{"compound": "ordered Zr₀.₅Ti₀.₅O₂", "space_group": "Cm", "method": "DFT-PBEsol", "shortest distance from O to its first shell of neighbours [Å]": 1.758, "longest distance from O to its first shell of neighbours [Å]": 2.429}
{"compound": "Ge1 Pd1 Ru1", "space_group": "P4/nmm", "system": "-1.5% isotropic strain within the (001) plane", "method": "DFT-PBE", "strain normal to the (001) plane [%]": 2.271}
{"compound": "Cs2 F2 Ga1 H4 Li1", "space_group": "C2/m", "system": "+1% [001] uniaxial strain", "method": "DFT-PBEsol", "static permittivity": 9.3}
{"compound": "InN (indium mononitride)", "space_group": "P6₃/mmc", "method": "DFT (LDA)", "shear modulus (Hill average) [GPa]": 39.82, "Young's modulus (Hill average) [GPa]": 110.8, "energy relative to the wurtzite structure [meV/atom]": 324.9, "Poisson's ratio (Hill average)": 0.391}